First-principles data

optB88-vdW//rev-vdW-DF2 predicts that SiH2F(ads) on CoSi2(111) with Si termination (remark: the same calculation in rev-vdW-DF2 missed its lab check) has an energy of formation from HF(g), SiH4(g) and H2(g) of -2.00 eV. RPBE//rev-vdW-DF2 predicts that the reaction Al(acac)(CH3)* → Al(acac)* + CH3* on Co(0001) (acac: acetylacetonate) has an energy barrier for the surface reaction from the adsorbed initial state of 1.02 eV. transition-state theory on ωB97M-V//r2SCAN+rVV10 gives RuO4 adsorbed on a full inhibitor layer of butyltrihydroxysilane (bound by Si(nBu)(OH)3 → SiC4H11O3* + H*; 2.8 per nm²) on methylated amorphous SiO2 (a model of SiOCH), with 2.8 Si-CH3 and 1.4 OH per nm² (1.45 nm² cell, gas at 10 Pa) (remark: not checked against measurements; one patch of a glass that a learned potential made; the slab may have a lower form; with estimated vibrations) a log10 of the equilibrium fractional coverage of the molecular (non-dissociated) precursor state at 250 °C, ignoring its reactions of -7.4. ωB97M-V/C-PCM//B3LYP-D4 gives the aqueous cleavage of the Ge-O bond of Ge(OGeH3)(OH)2-OGeH3 (a cluster model of GeO2) by HCl (3 further explicit waters, etchant at 1 mol/L, its parts already together, associative path) (remark: this method missed its lab check) a largest free energy barrier at 25 °C measured from the reactants or any preceding minimum of 14.9 kJ/mol and a log10 k (Eyring, per bond, k in s⁻¹, 25 °C, 1 M preassociated etchant) of 10.2.